First-principles data

formula  system  theory  remark  result
SO2 adsorbed on α-cristobalite SiO2(101) with 4.9 single silanols per nm²  coverage 0.61 per nm², intact  r²SCAN+rVV10  this method missed its lab check  ΔE_ads (negative means binding) -0.54 eV
glassy InGaZnO4  Ga atom (bonded to 4 O; 3.80 Å from the defect) at interstitial H (charge -1; as H on metal; nearest metals Ga at 1.8 Å, In at 2.0 Å, Zn at 2.3 Å, Ga at 2.9 Å and In at 3.2 Å)  HSE06 on r²SCAN geometries  such values missed their lab check; a learned potential made the glass; usually not the lowest form at this charge; includes a lasting rearrangement of the glass; the sign means little, as η is near 1  nuclear quadrupole coupling constant C_Q of ⁷¹Ga -18.0 MHz
clean Ru(0001) surface  band of the skeletal bend at CH bonded to two C and Ru (mixed with the skeletal bend at C bonded to two C and N; 2 modes per cell) at the reacting site after the step aniline → NHPh* + H* (aniline dissociates at a bond to H), 1.0 nm² per periodic cell  rev-vdW-DF2  not checked against measurements; the product may have lower forms  IR intensity per cell with the field normal to the surface 0.3 km/mol
(111)-cut slab of r-phase (R3) HfO2 with 5 cationic layers and vacuum on both sides  indexed on a 5.1 × 5.1 × 5.1 Å cell, with 2 H2O taken up on each face per 44 Å² cell, faces named by its polarization as cut  r²SCAN+rVV10  not checked against measurements; the film left that phase as it relaxed, and what it became depends on the search  half the slab's total excess 2D stress along the 7.13 Å lattice vector (tensile positive) -0.20 N/m; excess in-plane normal force per unit width per face perpendicular to the 7.13 Å cell edge (positive in tension) -0.35 N/m; absolute excess shear stress per surface along the 7.13 Å lattice vector 5.01 N/m
Rh(111) + 1.0 Cl nm⁻² (terrace)  etch step *RhCl2 + *Cl → RhCl3(g) (the Rh is an adatom, and takes Cl from the terrace), 0.99 nm² slab cell  RPBE//r²SCAN+rVV10  not checked against measurements; its electronic state is in doubt; r2SCAN+rVV10's magnetism here may be an artefact; the open-shell product is less sure  ΔE to the separated products 3.31 eV; product desorption energy 2.95 eV; energy to desorb the gaseous product from its lowest-energy adsorbed form found 3.02 eV
cleavage of chlorine from surface-bound Al(C2H5)2Cl, with Al(C2H5)2 and Cl both staying adsorbed, on RuAl(100) terminated by aluminum  -  RPBE//rev-vdW-DF2  this method puts whole depositions too far uphill  reaction energy relative to isolated adsorbed species, without coadsorbate interactions 0.31 eV
Si(100)-(2×1), with one H on each dimer atom  etch step H2O2(g) → H2O (near the surface, with no covalent bond to it) + O (on the site's own Si and its neighbour Si), with the surface's Si-Si (the named bond) parted (the first reaction of H2O2 near the Si-Si dimer bond of (*Ge)(*Si)(*SiH)SiH; Ge in place of one of the site's Si neighbours), 1.18 nm² cell  transition-state theory on HSE06-D3(BJ)//r²SCAN+rVV10 with a CCSD(T) cluster correction  r2SCAN+rVV10 missed its lab check on barriers; another bond may react more easily  log10(rate/s⁻¹) per free site, from the gas at 1 Torr and 25 °C -13.0; log10(rate/s⁻¹) per free site, from the gas at 1 Torr and 250 °C -6.3; log10(rate/s⁻¹) per free site, from the gas at 1 Torr and 600 °C -2.5; log10(k/s⁻¹) from the adsorbed state at 25 °C -6.1; log10(k/s⁻¹) from the adsorbed state at 250 °C 1.7
the reaction C2H6* → C2H5* + H* on Si-terminated CoSi2(111)  -  harmonic transition-state theory on optB88-vdW//rev-vdW-DF2  the same calculation in rev-vdW-DF2 missed its lab check on barriers  200 °C forward rate constant, log10(k/s⁻¹) -1.4; 300 °C forward rate constant, log10(k/s⁻¹) 0.8; 400 °C forward rate constant, log10(k/s⁻¹) 2.3; log10(k_rev/s⁻¹) at 300 °C, per site at unit coverages 1.3; log10 of the fraction of gas-phase collisions with the surface that lead to reaction at 300 °C -11.0